First-principles data

At the r²SCAN level, Zr4RhCu (space group Cmmm) shows a K0 of 129 GPa.
At the r²SCAN level, LaPdAl (space group Pnma) shows a spectral reflectance R(λ) at 450 nm of 52 %, a spectral reflectance R(λ) at 550 nm of 54 %, a spectral reflectance R(λ) at 633 nm of 55 % and a spectral reflectance R(λ) at 650 nm of 56 %.
At the r²SCAN level, PdCuZnIn (space group F-43m) shows an interband part of Im ε(ω) at a photon energy of 0.5 eV of 2.9, an interband part of Im ε(ω) at a photon energy of 0.75 eV of 1.0, an interband part of Im ε(ω) at a photon energy of 1 eV of 0.60, an interband part of Im ε(ω) at a photon energy of 1.25 eV of 0.42, an interband part of Im ε(ω) at a photon energy of 1.5 eV of 0.34 and an interband part of Im ε(ω) at a photon energy of 2 eV of 0.74.
At the r2SCAN+rVV10 shifted to the HSE06 gap level, ordered Sn0.25Ge0.75Br2 (space group R-3m) shows a long-wavelength refractive index of 2.39, an ion-clamped dielectric constant of 5.72, a RI at 589 nm of 2.55, a static electronic birefringence of 0.089, an optical birefringence at 589 nm of 0.105 and a Vd of 11.
At the r2SCAN+rVV10 level, Rb2Ho2NpSe6 (space group C2/m) shows an atomic volume of 32.3 Å3/atom.
At the r2SCAN+U level, Sr3Ca5Mn8O23 (space group Pm) shows a per-atom electron population of the occupied Mn(3d) states of 4.8, an occupied Mn 3d band center relative to the Fermi level of -4.68 eV, a per-atom electron population of the occupied O(2p) states of 5.1 and an occupied O 2p band center relative to the Fermi level of -3.33 eV.
According to r²SCAN, Ta2Zn3Al (space group P6_3/mmc) has an interband part of Im ε(ω) at a photon energy of 0.5 eV of 42, an interband part of Im ε(ω) at a photon energy of 0.75 eV of 40, an interband part of Im ε(ω) at a photon energy of 1 eV of 31, an interband part of Im ε(ω) at a photon energy of 1.25 eV of 25, an interband part of Im ε(ω) at a photon energy of 1.5 eV of 25 and an interband part of Im ε(ω) at a photon energy of 2 eV of 19.
At the r2SCAN+rVV10 level, C14H15BrN2O2 (space group C2) shows a closest H–N contact distance of 1.03 Å, a closest C–H contact distance of 1.08 Å, a closest C–O contact distance of 1.22 Å, a closest C–C contact distance of 1.35 Å, a closest C–N contact distance of 1.35 Å and a closest C–Br contact distance of 1.88 Å.
According to r²SCAN, LiPoO2Br (space group P21/m) has an average Bader charge of Li of 0.91 e, an average Bader charge of Po of 2.29 e, an average Bader charge of O of -1.26 e and an average Bader charge of Br of -0.68 e.
According to r²SCAN, BaHg(SeO4)2 (space group R-3) has an atomic volume of 15.0 Å3/atom.
At the r2SCAN+rVV10 shifted to the HSE06 gap level, C7H12Cl6N6O6 (space group C2) shows a principal refractive index at 589 nm (28° from a) of 1.61, a RI at 589 nm (36° from the c axis) of 1.77 and a refractive index at 589 nm for light polarized along b of 1.79.
At the r²SCAN level, Sc4CS3 (space group Cmmm) shows a K0 of 115 GPa.
At the r²SCAN level, ScZrZn4 (space group F-43m) shows a μ0M of 0.23 T and a spin polarization ratio at the Fermi level of 40 %.
According to r2SCAN+rVV10, KLiCe2Se4 (space group Cmcm) has an average Bader volume of K of 22.4 Å3, an average Bader volume of Li of 3.6 Å3, an average Bader volume of Ce of 21.4 Å3 and an average Bader volume of Se of 40.0 Å3.
According to r2SCAN+rVV10, C8H12CuN6O4 (space group P-1) has a net spin moment of 0.03 μB/atom.
At the r2SCAN+rVV10 level, CrV2Te6 (space group C2/m) shows a V 3d projected DOS at the Fermi level (states/eV per V atom) of 0.70, a Cr 3d projected DOS at the Fermi level (states/eV per Cr atom) of 0.22, a Te 5s projected DOS at the Fermi level (states/eV per Te atom) of 0.007 and a Te 5p projected DOS at the Fermi level (states/eV per Te atom) of 0.32.
At the r²SCAN level, cubic Laves phase HoRh2 shows an absorption cross section per unit volume of a small sphere in water from 400 to 700 nm of 13 μm²/μm³ and an absorption cross section per unit volume of a small sphere in water from 700 to 1350 nm of 3.0 μm²/μm³.
According to r²SCAN, Ru2MoGa (space group Fm-3m) has a CIELAB lightness L* of 81, an a* of 0.00, a CIE 1976 b* coordinate of -4 and a C* of 4.
According to r²SCAN, Ca6AsN2Br3 (space group C2/m) has a closest Ca–N contact distance of 2.49 Å, a closest Ca–As contact distance of 2.81 Å and a closest Ca–Br contact distance of 2.97 Å.
According to r2SCAN + spin-orbit coupling, Zn4OS3 (space group P-43m) has a spin-orbit splitting energy Δ0 of the valence band of 0.040 eV, a valence-band spin splitting of 0.00 meV and an energy separation of the spin-split conduction bands of 0.00 meV.
At the r²SCAN level, SrZnGaGe2 (space group I-4m2) shows an average Bader volume of Sr of 19.6 Å3, an average Bader volume of Zn of 17.7 Å3, an average Bader volume of Ga of 19.9 Å3 and an average Bader volume of Ge of 24.5 Å3.
According to r2SCAN+rVV10, CuHgSBr (space group Pmma) has a calculated band gap of 0.92 eV.
At the HSE06 level, RbTlPbF4 (space group I4mm) shows a calculated band gap of 4.42 eV.
At the r²SCAN level, Sr2InGa2 (space group P4/mbm) shows a density of states at the Fermi energy of 0.75 per eV per atom.